Simulation summary

Calculations on the neutral Pt vacancy (V_Pt) in Ir₃PtGe₄ (Pm) (32-atom cell) with GGA-PBEsol yield a density of states within about 0.4 eV of the Fermi level of 0.368 states/eV per atom.
Calculations on TiV₂Ir (P4₂/mmc) with r2SCAN meta-GGA yield a density of states within about 0.4 eV of the Fermi level of 0.790 states/eV per atom.
Calculations on a W-for-Pt substitution (W_Pt) (site 3 of 3) in tetragonal Pt₃Al (P4/mbm) (1 in 24) with HSE06 hybrid DFT (remark: doubtful: the cells may differ in a second way, such as a distortion that only some of them made, so their differences needn't come from the stated change) yield a density of states within about 0.4 eV of the Fermi level of 0.354 states/eV per atom.
With r2SCAN meta-GGA, we obtain for the (112̄0) surface plane of TiW₆ (R3̄) (5.9 Å film) a density of states within about 0.2 eV of the Fermi level of 1.044 states/eV per atom.
Calculations on the (11-20) surface of BaAgZn2 (R-3m) (9.0 Å film) with HSE06 hybrid DFT yield a density of states within about 0.2 eV of the Fermi level of 0.519 states/eV per atom.
Calculations on a Br-for-Cl substitution (Br_Cl) in a sheet of SbSeCl (1 in 12) with GGA-PBEsol yield a substitution energy of 0.2 eV.
With HSE06 hybrid DFT, we obtain for YZnGa5 (P4/mmm) a density of states within about 0.4 eV of the Fermi level of 0.298 states/eV per atom.
Calculations on a neutral interstitial H atom (Hᵢ) in cesium manganese chloride (CsMnCl₃) (Pm3̄m) (30-atom cell) with GGA-PBEsol yield a theoretical widest gap near the Fermi level of 1.177 eV and a theoretical gap between filled and empty levels of 1.177 eV.
Calculations on a two-dimensional structure of TiS₂I₂ with optPBE-vdW (remark: doubtful) yield a theoretical widest gap near the Fermi level of 0.854 eV.
Calculations on Sn₂SeSO₁₀ (C2) with GGA-PBEsol (remark: doubtful) yield a hole mass (harmonic mean over directions) of 2.815 m_e.
Calculations on the neutral B vacancy (V_B) (site 2 of 2) in In₂BAs₃ (P3m1) (48-atom cell) with r2SCAN meta-GGA yield a mean outward shift of the defect site's first shell of neighbours of -0.882 Å and a largest shift of a host atom of 0.882 Å.
With r2SCAN meta-GGA, we obtain for Mo substituting for Cu in CuO (P42/mmc) (1 in 16) a density of states within about 0.4 eV of the Fermi level of 0.207 states/eV per atom, a spin polarisation near the Fermi level of 8.41 % and a largest spin moment on one atom of 1.368 μB.
With r2SCAN meta-GGA, we obtain for Ni substituting for Ga (site 1 of 3) in Ga7Te10 (R32) (1 in 14) a lattice constant a of 14.59 Å, a lattice constant c of 17.59 Å, a mean distance from the doped site to its 4 nearest neighbours of 2.460 Å and a change in volume per atom of -2.555 %.
Calculations on Cr₁₇SiAl₉ (I4mm) with r2SCAN meta-GGA yield a lattice constant a of 8.784 Å and a lattice constant c of 8.649 Å.
With GGA-PBEsol, we obtain for the (1 1 0) surface plane of Zr₄ZnIn (C2/m) (10.9 Å film) a work function of 4.0 eV.
With HSE06 hybrid DFT, we obtain for a Zr-for-Ca substitution (Zr_Ca) in CaNi₃Si₂ (P6/mmm) (1 in 6) a density of states within about 0.4 eV of the Fermi level of 0.441 states/eV per atom.
Calculations on neutral Nb on the Ta site (Nb_Ta) (next to 12 Co and 4 Ta) in ordered Ta₀.₇₅Nb₀.₂₅Co₂ (P4̄m2) (24-atom cell, from the pure elements) with r2SCAN meta-GGA yield a formation energy of 0.1 eV.
Calculations on a Si-for-Ga substitution (Si_Ga) in ScGaAl₂N₄ (Cmmm) (1 in 4) with HSE06 hybrid DFT (remark: doubtful) yield a theoretical widest gap near the Fermi level of 2.712 eV, a net spin moment of the cell of 0.250 μB and a largest spin moment on one atom of 0.094 μB.
With r2SCAN+D3(BJ), we obtain for Y₄RuIr₂ (R3̄m) a formation energy of -0.7 eV/atom.
Calculations on a neutral Ge vacancy (site 3 of 3) in Sn4Ge4SSe7 (Pm) (32-atom cell) with r2SCAN+rVV10 yield a theoretical widest gap near the Fermi level of 1.012 eV and a theoretical gap between filled and empty levels of 0.000 eV.
With HSE06 hybrid DFT, we obtain for the (0 1 0) surface plane of gadolinium monosilicide (GdSi) (Pnma) (7.7 Å film) a work function of 3.2 eV.
With HISS, we obtain for the (0 0 1) surface plane of CaGa₂Al (Pnma) (11.2 Å film) a density of states within about 0.2 eV of the Fermi level of 0.231 states/eV per atom.
With GGA-PBEsol, we obtain for Cd substituting for In in a sheet of InGaSeTe (1 in 9) (remark: doubtful) a work function of 4.9 eV.
With r2SCAN+SOC, we obtain for the (101̄0) surface plane of PdAuIn₂ (P3̄m1) (7.3 Å film) a density of states within about 0.2 eV of the Fermi level of 0.446 states/eV per atom.
Calculations on a F-for-O substitution (F_O) (site 3 of 3) in Y₃PO₃ (P1̄) (1 in 12) with HSE06 hybrid DFT yield a theoretical widest gap near the Fermi level of 1.438 eV, a theoretical gap between filled and empty levels of 0.411 eV, a net spin moment of the cell of 1 μB and a largest spin moment on one atom of 0.121 μB.
With PBEsol+SOC, we obtain for As substituting for Se (site 1 of 2) in a sheet of In2SSe2 (1 in 8) a net spin moment of the cell of 0.994 μB, a largest spin moment on one atom of 0.365 μB and a largest orbital moment on one atom, in size of 0.003 μB.
Calculations on the (100) surface of IrSbS (Pca21) (6.0 Å film) with r2SCAN meta-GGA yield an electron affinity of 4.5 eV.
Calculations on the neutral Pd vacancy (V_Pd) (site 3 of 3) in Ba₂LaPd₄Sn₃ (P4̄m2) (30-atom cell, from the pure elements) with r2SCAN meta-GGA yield a formation energy of 1.5 eV.
Calculations on Zn3SSeTe (Imm2) with GGA-PBEsol (remark: without LO-TO splitting) yield a highest zone-center phonon frequency of 279 cm-1.
With HSE06 hybrid DFT, we obtain for MgSbTe₂Br (C2/m) a lattice constant a of 14.37 Å, a lattice constant b of 4.123 Å, a lattice constant c of 10.89 Å, a density of 4.959 g/cm³, a mean distance to the nearest neighbour of 2.800 Å and a β of the conventional cell of 93.05 °.
Calculations on the (1 0 0) surface plane of Mg₄NiO₅ (C2/m) (4.3 Å film) with PBEsol+SOC yield a largest spin moment on one atom of 0.859 μB and a largest orbital moment on one atom, in size of 0.082 μB.
Calculations on a (10-10) film of Sc3NiAl3Si2 (about 11 Å thick (on the ordered crystal's own axes)) with r2SCAN meta-GGA yield a theoretical band gap of 0.0 eV.